Calculated properties

With PBEsol, we obtain for LiPd2FeO4 (C2/m) a calculated band gap of 0.0 eV. Calculations on CAS2 (P-3c1) with PBEsol0 yield a calculated band gap of 7.1 eV. With LAK, we obtain for BaHfTi2O7 (Imma) a calculated band gap of 3.1 eV. With GW (G0W0@PBEsol), we obtain for zinc-blende GaN (F-43m) (+1% biaxial strain in the (110) plane) a calculated band gap of 2.7 eV. In the lab, unstrained GaN (cubic, F-43m) shows a band gap of 3.23 eV (300 K).